Computed values

Crystal, Space group, Method, Remark, Calculated max. energy gap near E_F [eV], Calculated energy gap between occupied and unoccupied states [eV]
In2Ga3Al3N8, "R3m, no. 160", CAM-B3LYP, doubtful: the result may have an error that comes from the set-up or the analysis, 8.713, 8.713